First-principles data

## Hg4STe3 in P-43m, -0.75% biaxial strain in the (001) plane
Stillinger-Weber (force field) results
strain-induced change in total energy: 0.595 meV/atom
average of the two in-plane principal stresses (tension taken as positive): -0.406 GPa

## Ag8Cu in P-3m1, No. 164
PBEsol results
formation energy: 0.03 eV atom⁻¹

## ordered EuMg0.5Zn0.5Al3 in C222, No. 21, +3% biaxial strain in the (100) plane
HSE06 results
magnetization M: 1.42 μ_B/atom

## Ga2Te3 in P61, No. 169
r2SCAN0 results
computed bandgap: 2.27 eV
expt.: Ga2Te3 (F-43m): band gap 1.1 eV (298 K)

## Ir2Ni in Cmmm, No. 65
PBEsol results
density of electronic states g(E) within roughly 0.4 eV on either side of the Fermi level: 1.378 states/eV per atom
spin polarisation near the Fermi level: -1.49 %
largest local spin magnetic moment μ_spin: 0.325 μ_B
total energy with respect to the I4/mmm-ordered phase: 39.63 meV/atom

## Ca3In2As4 in C2/m
PET-OMat-S (machine-learned potential) results
remark: without LO-TO splitting
top zone-centre optical mode: 215 cm⁻¹

## HNiS2 in Pmn21, No. 31
r2SCAN+D3(BJ) results
ρ: 3.612 g/cm3
mean distance to the closest neighbouring atom: 1.786 angstrom
unit-cell edge length a: 3.285 angstrom
lattice constant b: 7.167 angstrom
cell length c: 4.836 angstrom
mean Ni-site bond distance (CN = 6): 2.298 angstrom

## In2AlSb3 in Cmmm, No. 65
SevenNet-l3i5 (machine-learned potential) results
formation energy: 0.03 eV atom⁻¹